[WC] Sr2HfRuO6 in P4/mmm, tetragonal: density of states within about 0.2 eV of the Fermi energy = 0.284 states/eV per atom, spin polarization ratio near the Fermi energy = -38.34 %, largest on-site spin moment = 1.285 μ_B